{"formula": "EtSH adsorbed on fluorinated α-Al2O3(0001), with 15.3 bridging F per nm²", "case": "coverage 0.73 per nm², intact", "xc": "r2SCAN+rVV10", "minimum non-bonding separation of adsorbate H from surface F [Å]": 2.53}
{"formula": "aniline adsorbed on α-cristobalite SiO2(101) with 4.9 F per nm²", "case": "coverage 0.61 per nm², intact", "xc": "r2SCAN+rVV10", "minimum non-bonding separation of adsorbate H from surface F [Å]": 2.35}
{"formula": "SiH3(NMe2) adsorbed on fluorinated anatase TiO2(101), with 5.2 terminal F and 5.2 bridging F per nm²", "case": "coverage 0.86 per nm², intact", "xc": "r2SCAN+rVV10", "remark": "the gap nearly closes, so it's sensitive to the cell and method", "minimum non-bonding separation of adsorbate H from surface F [Å]": 2.31, "largest Si-N bond length change upon adsorption [Å]": 0.031, "largest Si-H bond length change upon adsorption [Å]": -0.017}